Calculated properties

We ran r²SCAN on HSE06 geometries on a vacancy–selenium defect pair (V(Si)–Se(Si)) in diamond cubic silicon (charge +1, spin 1/2, about Cs symmetry, nucleus: Si with 4 Si at 2.34 to 2.38 Å, 5.92 Å from the atom with the most spin, mean of 2 alike) and found that its net unpaired spin inside the atomic Voronoi polyhedron is 0.025 electrons.
When a shorted FeCAP made of (001)-oriented Pca21 Hf₀.₅Zr₀.₅O₂ and W(110) electrodes (8 cation planes thick, ordered alloy, bcc W strained to fit the film, abrupt single-domain model, polarization counted from cubic fluorite, with 1 O removed for each outermost cation at its top interface) is calculated with LDA on r²SCAN+rVV10 geometries (remark: not checked against measurements), the polarisation-induced change in mean electron barrier Δφn (both interfaces, up state minus down state) is -0.67 eV and the energy of the up-polarized state relative to the down-polarized state is 0.41 J m⁻².
When the aqueous cleavage of the Si-Si bond of SiH2(OH)-Si(SiH3)(GeH3)2 (a cluster model of SiGe) by HF (3 further explicit waters, etchant at 1 mol/L, associative path) is calculated with LC-ωPBE-D3(BJ)/SMD//B3LYP-D4 (remark: this method missed its lab check; the change with temperature is unreliable), the log10 of the per-bond transition state theory rate in s⁻¹ at 80 °C in 1 M etchant is -1.3.
When the gas-phase dissociative ionization e⁻ + SiCl3(OH) → SiCl3 + OH⁺ + 2 e⁻ is calculated with PBE0-D3(BJ)//ωB97X-D3(BJ) (remark: not checked against measurements), the thermochemical threshold Eth(0 K) is 18.23 eV.
When a surface O atom (bonded to H and 3 Mo; 0.2 Å above the adsorbate-free surface's top heavy atom) beside reacted hexafluoroacetylacetone (enol) (split into C5HF6O2 (on Mo) and H (on O)) on Mo(110)-(2×1) with 0.5 ML of O in threefold hollow sites (coverage 0.89 per nm²) is calculated with r²SCAN+rVV10 (remark: other products may be lower), the O–H bond length is 0.97 Å, the distance from O to its nearest bonded Mo neighbour is 2.11 Å and the max. O-Mo bond distance is 2.23 Å.
We ran rev-vdW-DF2 on Ta substituting for one Cu atom in the first layer of the Cu(100) surface (remark: this method missed its lab check on pure metals) and found that its formation energy of substitutional Ta on the Cu site (referenced to the elemental solids) is 2.03 eV and its segregation energy relative to the equivalent site 5.4 Å below the surface (negative if this site is favored) is 0.95 eV.
When the gas-phase oxidative addition Ir(C2H4)Cp + NH3 → IrH(C2H4)(NH2)Cp is calculated with CCSD(T)//ωB97X-D3(BJ) (remark: the same calculation in ωB97M-V missed its lab check on transition metals' reaction enthalpies), the ΔH of reaction at 298 K is -79.5 kJ mol⁻¹.
When the gas-phase ion-pair formation e⁻ + MoCl2(OEt) → MoCl2⁻ + OEt⁺ (rearranged) + e⁻ is calculated with r²SCAN-D4//ωB97X-D3(BJ) (remark: not checked against measurements), the thermochemical threshold Eth(0 K) is 7.89 eV.
We ran LAK on r²SCAN geometries on a Ga atom (neighbours O at 1.85, 1.86, 1.86 and 1.90 Å; nearest metal In at 2.82 Å; 2.33 Å from the defect) at interstitial H (charge 0; as H on metal; nearest metals In at 2.3 Å, Ga at 2.3 Å, In at 2.4 Å, Ga at 2.4 Å and Ga at 2.9 Å) in In-Ga-Zn oxide (amorphous, 2:2:1 metal atomic ratio) (remark: a learned potential made the glass; the isotropic part lacks core polarization; this form is never the stable one in HSE06) and found that its isotropic ⁶⁹Ga hyperfine interaction A_iso is -66.7 MHz, its principal ⁶⁹Ga hyperfine coupling constant of smallest magnitude is -64.6 MHz, its intermediate-magnitude principal value of the ⁶⁹Ga hyperfine tensor is -67.1 MHz and its largest-magnitude principal value of the ⁶⁹Ga hyperfine tensor is -68.4 MHz.
We ran ωB97X-D3(BJ) on gaseous GeHF2Cl⁺ (doublet, cation of: chlorodifluorogermane) and found that its Ge–H separation is 1.508 Å, its distance from central Ge to ligand F is 1.678 Å, its Ge–Cl separation is 2.399 Å, its minimum Cl-Ge-F angle is 92 degrees, its maximum Cl-Ge-F angle is 98 degrees and its angle Cl-Ge-H is 107 degrees.
We ran r²SCAN on an In atom (with a share of the trapped electrons; neighbours O at 2.09, 2.13, 2.22 and 2.23 Å; nearest metal In at 2.72 Å; 3.64 Å from the defect) at interstitial H (charge -1; as a hydroxyl; nearest metals Ga at 2.4 Å, Zn at 2.6 Å, In at 2.8 Å, Zn at 3.3 Å and Zn at 3.4 Å) in amorphous InGaZnO4 of low density (4.75 g/cm³) (remark: not checked against measurements; a learned potential made the glass; metals trap two of the electrons, and in HSE06 such forms are almost never as stable as charge +1; includes a lasting rearrangement of the glass; without the cell's charged background, about 0.2 eV higher per unit of positive charge; with the core hole its sign may differ) and found that its In 1s binding energy shift without final-state effects, relative to the In average in the defect-free film is -0.26 eV and its initial-state In 1s core-level binding energy shift relative to the same atom in the defect-free structure is 0.56 eV.
When the gas-phase reaction AlH2(Me-amd) → AlH(CH3NC(CH2)NCH3) + H2 (Me-amd: N,N'-dimethylacetamidinate) is calculated with ωB97M(2)//PBE0-D3(BJ) (remark: the same calculation in ωB97M-V missed its lab check), the molar reaction enthalpy at 298 K is 157.7 kJ mol⁻¹.